Calculated properties

Compound, Space group, Method, Remark, Energy of formation [eV per atom]
FrAuSe, Cmcm, PET-MAD-S 1.6 (machine-learned potential), doubtful: it relaxed to a cell whose proportions differ from the given one's by over 8%, -0.84
Mn3Fe, P63/mmc, MS1, doubtful: it includes the strain energy of another functional's geometry, 0.31